Calculated properties

formula, space group, system, functional, Bader charge on Gd for defect charge state q = 0 [e]
tetragonal ordered Ga₀.₅Al₀.₅Sb, "P4̄m2, No. 115", "gadolinium replacing gallium, chemically ordered alloy", r²SCAN+rVV10, 1.56